First-principles data

HISS run on interstitial C atom close to the interface between SiO2 and 4H-SiC(11-20), 4.6 Å into the amorphous SiO2 from interface 2, bonded to 1 O + 1 Si at charge +2, bonded to 1 O + 2 Si at charge -2, Fermi level at the VBM of 4H-SiC, against graphite (remark: one site in one model; includes a wider rearrangement of the stack; its rebonding leaves an atom further out short of a bond; not converged with the cell's size; not checked against measurements) finished: formation energy of the defect with charge q = +2 = 2.23 eV
RPBE on r²SCAN+rVV10 geometries run on a shorted capacitor of polar (Pca21) HfO2 (001) between Re(0001) electrodes, 8 cation planes thick, hcp Re strained to fit the film, abrupt single-domain model, polarization counted from cubic fluorite (remark: the same calculation in r2SCAN+rVV10 missed its lab check; the electrode is strained by up to 5.3%; includes any change in the interface's bonding) finished: ΔφBn on switching P from pointing toward the electrode to pointing away from it = -1.28 eV
r²SCAN ΔSCF on r²SCAN+rVV10 geometries run on pristine GaAs(110), O atom (bonded to Ru, and to Ga of the surface; one of 2 alike) of intact adsorbed RuO4, coverage 0.74 × 10¹⁴ cm⁻² (remark: its lab check passed, but had no case like this; partly dissociated, with a bond stretched by over 18%; a bond of the surface opens) finished: O 1s BE (vs. E_vac of the adsorbate-free surface, one-point calibration to experiment) = 534.38 eV
HSE06 on r²SCAN geometries run on amorphous Ga-Zn-O with Ga:Zn = 1:2, Ga atom (bonded to 4 O; 2.69 Å from the defect) at interstitial H (charge -1; as H on metal; nearest metals Zn at 1.7 Å, Ga at 1.8 Å, Ga at 2.7 Å, Zn at 2.8 Å and Zn at 3.0 Å) (remark: such values missed their lab check; a learned potential made the glass; usually not the lowest form at this charge; includes a lasting rearrangement of the glass) finished: ⁷¹Ga quadrupole coupling C_Q (eQV_zz/h) = 17.6 MHz